DFT results

Compound, Space group, System, Theory, Remark, Result
BaSb₂F₁₂, No. 2, interstitial hydrogen, r2SCAN+rVV10 with HSE06 band edges, -, emission FWHM at 300 K for hole capture in charge state 0 0.93 eV
fluorite-type CoSi₂, -, "silicon diffusing interstitially, path: the easiest", r2SCAN on a learned potential's paths, -, migration energy 2.06 eV
yavapaiite-type BaSn(PO₄)₂, -, antimony-on-tin substitution, r2SCAN with HSE06 band edges, -, transition level ε(+/−) measured from the VBM 3.73 eV; transition level ε(+/−) measured down from the CBM 2.21 eV
chalcopyrite ZnSnN₂, No. 122, "nitrogen-site vacancy, host decomposition products as atomic reservoirs", r2SCAN with HSE06 band edges, -, "E_f(q = +1, EF = E_VBM) -0.34 eV; E_f(q = 0, EF = E_VBM) 0.83 eV"
CaNi₄Sn₂, No. 140, "(101)-oriented surface, Ni-terminated, with Sn beneath", DFT-r2SCAN, -, average surface stress (fxx + fyy)/2 (positive in tension) 1.0 N/m
Ca2SiSe4, Pnma, "Ca vacancy, site 4c at 0.23 0.25 0.48", r2SCAN+rVV10 with HSE06 band edges, -, zero-phonon line energy E_ZPL for capture of an electron by the defect with charge -1 1.96 eV; relaxation energy for electron capture in charge state -1 0.47 eV; mean phonon energy Eph for capture of an electron by the -1 charge state 28 meV; lower bound on the HR factor for electron capture at charge -1 16.6; classical ΔEb for nonradiative electron capture at charge -1 1.18 eV; emission peak energy for radiative electron capture in charge state -1 1.49 eV
Mg₄TeSe₃, No. 160, tellurium-site vacancy, DFT-HSE06, further charges may be stable, transition level ε(2+/0) measured from the VBM 0.93 eV; transition level ε(2+/0) measured down from the CBM 1.53 eV
Ba2CrO4, Pnma, "(100) surface, ending in Ba over 3 O, Cr and BaO, from the bulk band edges", r2SCAN+U, -, ionization energy 3.3 eV
WMo₃S₈, No. 187, "neutral tungsten-site vacancy, at the W-rich extreme", r2SCAN+rVV10, -, E_f (unrelaxed) 7.04 eV; variation of the total magnetic moment 0.0 μ_B
C₉H₈O₄S, No. 2, "fluorine-on-oxygen substitution, 2i site at (0.24, 0.61, 0.89)", r2SCAN+rVV10 with HSE06 band edges, -, transition level ε(+/−) measured from the VBM 1.56 eV; transition level ε(+/−) measured down from the CBM 1.77 eV
Sr₂Sb₂O₅, No. 62, "(100)-oriented surface, O-terminated, with 2 Sb beneath", DFT-r2SCAN, -, average surface stress (fxx + fyy)/2 (positive in tension) 0.3 N/m
BiGaTe, No. 8, -, r2SCAN+rVV10, -, calculated min. direct gap 0.62 eV; calculated band gap with SOC 0.00 eV
LaSe₂, No. 129, "(100)-oriented surface, terminated by a half layer of LaSe₂, with LaSe₂ beneath", r2SCAN+rVV10, -, outward shift δz of outer La atoms with respect to mid-slab -0.28 Å
AgP₁₀, No. 2, -, DFT-HSE06, -, calculated monolayer bandgap Eg 1.90 eV
rutile SnO2, P42/mnm, In on Sn's site next to interstitial H, DFT-HSE06, -, transition level ε(+/0) measured from the VBM 0.25 eV; transition level ε(+/0) measured down from the CBM 2.59 eV
cubic GaAs, -, defect pair of a carbon-on-arsenic substitution and a selenium-on-arsenic substitution, DFT-HSE06, shallow levels aren't counted, only stable charge state 0 e
MgZn₃Te₄, No. 121, "(102)-oriented surface, MgZn₃Te₄-terminated, with MgZn₃Te₄ beneath, from the bulk band edges", DFT-HSE06, -, ionization energy 5.8 eV
cristobalite-like GeSe2, I-42d, V on Ge's site, DFT-HSE06, -, emission FWHM at 300 K for electron capture in charge state 0 0.33 eV
Rb₂MnTe₂, No. 72, "(010)-oriented surface, Rb-terminated, with Te beneath", r2SCAN+rVV10, -, average surface stress (fxx + fyy)/2 (positive in tension) 0.2 N/m
ZrCo₄Zn, No. 216, "(110)-oriented surface, ZrCo₂Zn-terminated, with 2 Co beneath", DFT-r2SCAN, -, workfunction 4.0 eV
γ-Ca2SiO4, Pnma, "F on O's site, site 4c at 0.04 0.25 0.7", r2SCAN with HSE06 band edges, -, transition level ε(+/−) measured from the VBM 4.42 eV; transition level ε(+/−) measured down from the CBM 1.50 eV
C, -, "Br migration by the interstitial mechanism, diamond-cubic, charge +1", DFT-HSE06, not checked against measurements, three-dimensional diffusion barrier 5.53 eV
ZrSiO₄, No. 141, "neutral silicon-site vacancy, at the Si-rich extreme", DFT-r2SCAN, -, E_form 13.5 eV
Mg₂(SeO₃)F₂, No. 62, aluminum-on-magnesium substitution, DFT-HSE06, -, transition level ε(+/0) measured from the VBM 4.77 eV; transition level ε(+/0) measured down from the CBM 2.04 eV; transition level ε(0/−) measured from the VBM 4.86 eV; transition level ε(0/−) measured down from the CBM 1.95 eV; transition level ε(−/3−) measured from the VBM 5.94 eV; transition level ε(−/3−) measured down from the CBM 0.87 eV
langasite-type Ba₃Zn₃(TeO₆)(PO₄)₂, -, "(101̄0)-oriented surface, O-terminated, with Ba beneath, from the bulk band edges", DFT-r2SCAN, -, ionization energy 5.7 eV
HfZr₃O₈, No. 121, "neutral hafnium-site vacancy, at the Hf-rich extreme", DFT-r2SCAN, ends as O on Hf's site beside a vacancy of O, E_form 15.0 eV
Ba₃Nb₂O₂(PO₄)₄, No. 2, barium self-interstitial, r2SCAN with HSE06 band edges, further charges may be stable, number of unpaired electrons in the +2 charge state 0.00; number of unpaired electrons in the +1 charge state 1
Zr₆CN₃, No. 146, "(011̄2)-oriented surface, terminated by 2 Zr, with 2 N beneath", DFT-r2SCAN, -, workfunction 3.0 eV
Zn₂TeSe, No. 122, "lithium-on-zinc substitution, at the defect's most favorable μ limit", r2SCAN+rVV10 with HSE06 band edges, -, "E_f(q = 0, EF = E_VBM) 1.10 eV; E_f(q = -1, EF = E_VBM) 1.15 eV"
HfTiPd₂Cu₂In₂, No. 115, "(100)-oriented surface, TiPdCuIn-terminated, with HfPdCuIn beneath", DFT-r2SCAN, -, workfunction 4.4 eV
BaSbO2Cl, Cmcm, "(010) surface, ending in half a plane of Cl over Ba, from the bulk band edges", DFT-r2SCAN, -, CBM depth below vacuum 2.6 eV
BaAu₂GeSe₄, No. 23, "(011)-oriented surface, terminated by a half layer of Ba, with Se beneath, from the bulk band edges", r2SCAN+rVV10, -, CBM depth below vacuum 3.1 eV